First-principles data

compound	case	theory	remark	result
I atom transfer from adsorbed SiIOH to the Si-terminated Mo<sub>3</sub>Si(110) surface, leaving SiOH*	-	optB88-vdW//rev-vdW-DF2	not checked against measurements	reaction energy (each species adsorbed separately) -0.07 eV
w-aluminum nitride	Sc dopant on an Al site, μ<sub>i</sub> = μ<sub>i</sub>(pure element) for every species	hybrid DFT (HSE06)	a hybrid suits this metal reservoir poorly; not checked against measurements	formation energy with Fermi level in mid gap 0.04 eV; most stable charge with Fermi level in mid gap 0.00 e; formation energy with Fermi level at valence band top (charge 0) 0.04 eV